## nitrogen-on-oxygen substitutional defect in amorphous indium-gallium-zinc oxide (In:Ga:Zn molar ratio of 1:2:1), charge +1, as N bonded to an O, with O bonded to Ga at 1.89 Å, Zn at 2.01 Å, Ga at 2.29 Å, and N bonded to Ga at 2.01 Å, Ga at 2.01 Å, Ga at 2.02 Å
r²SCAN results
remark: a learned potential made the glass
R_O-N: 1.543 Å
highest local vibrational mode frequency of the defect (harmonic, frozen host): 791 cm-1
QTAIM charge of that O atom: -0.93 e
QTAIM charge of that N atom: -0.94 e